DFT results

rMGGAC predicts that Cr2Rh3Cu (P4/mmm) has a theoretical E_g of 0.0 eV.